Simulation summary

YbLu3O4Cl4 (space group Pm, No. 6) was studied in rev-vdW-DF2, where its average distance d_avg from Yb to the 4 nearest atoms equals 2.214 angstrom and its average distance d_avg from Lu to the 4 nearest atoms equals 2.221 angstrom.